DFT results

With GGA-PBEsol, we obtain for Ru (hcp) bicrystal with a (202̄1) symmetric tilt boundary, rotation axis [12̄10] (remark: the same calculation in r2SCAN missed its lab check) a grain boundary energy of 1.095 J m-2.